* half-monolayer (2×1) phase of O in triply coordinated sites on Mo(110), surface Mo atom (bonded to 2 O and 10 Mo, and to S of the adsorbate; 1.1 Å below the adsorbate-free surface's top heavy atom) beside reacted H2S (split into SH (on Mo) and H (on Mo)), coverage 0.89 per nm²: r2SCAN ΔSCF on r2SCAN+rVV10 geometries (remark: other products may be lower) Mo 3d5/2 core-level binding energy relative to E_F (calibrated against one experimental peak) 228.30 eV, E_B(Mo 3d5/2) − E_B(substrate Mo 3d5/2) 0.41 eV, initial-state Mo 3d5/2 chemical shift referenced to the substrate signal 0.50 eV, Mo 3d5/2 final-state shift vs. the substrate line -0.09 eV
* Mo(110)–amorphous Al₂O₃–Mo(110) junction with O added at an areal density of 6.2 nm⁻², Mo atom (bonded to 1 O at 2.08 Å and 8 Mo at 2.56 to 3.20 Å; in the electrode's outer plane) in a stack: r2SCAN ΔSCF (remark: atoms' shifts narrowly missed their lab check; one small model of the interface; the stack has a lower, rebuilt form) Mo 3d5/2 core-level binding energy referenced to E_F and calibrated against one experimental peak 228.07 eV, Mo 3d CLS vs. mean BE inside the electrode 0.00 eV
* monoclinic HfO2(010) between Mo(110) electrodes, Mo atom (bonded to 1 O at 2.07 Å and 9 Mo at 2.57 to 3.18 Å; in the electrode's outer plane) in a stack: PBEsol ΔSCF on r2SCAN geometries (remark: atoms' shifts narrowly missed their lab check; one small model of the interface) Mo 3d5/2 core-level binding energy referenced to E_F and calibrated against one experimental peak 228.24 eV, Mo 3d CLS vs. mean BE inside the electrode 0.05 eV, initial-state shift ΔE_B of the Mo 3d level relative to its mean in the interior of the electrode 0.19 eV, final-state component of the Mo 3d CLS (vs. mean line in the electrode interior) -0.14 eV
* Ru(0001)-(2×2) with 0.25 ML of O in hcp sites, Mo atom (in Cl3MoO; bonded to O and 3 Cl, and to O and Ru of the surface) of reacted MoOCl4 (split into Cl3MoO (on O and Ru) and Cl (on Ru)), coverage 0.99 per nm²: PBEsol ΔSCF on r2SCAN+rVV10 geometries (remark: its lab check passed, but had no case like this; its calibration, in a metal, may not carry over; other products may be lower; less sure for a transition metal in a compound) Mo 3d5/2 core-level binding energy relative to E_F (calibrated against one experimental peak) 229.20 eV
* zinc-blende ZnS(110), with one H2S for each top Zn, a third of them split into SH and H, Mo atom (in ClMoO2; bonded to 2 O and Cl, and to S of the surface) of the adsorbed product of the step S-H* + MoO2Cl2 → S-MoO2Cl* + HCl, coverage 0.82 per nm²: HSE06 ΔSCF on r2SCAN+rVV10 geometries (remark: its lab check passed, but had no case like this; the surface is metastable, as it has a lower form; its calibration, in a metal, may not carry over; the product may have lower forms; less sure, as electrons probably drifted into a level that the hole pulls down; functionals disagree widely; less sure for a transition metal in a compound) BE(Mo 3d5/2) relative to E_vac of the surface prior to adsorption (single-line experimental calibration) 237.08 eV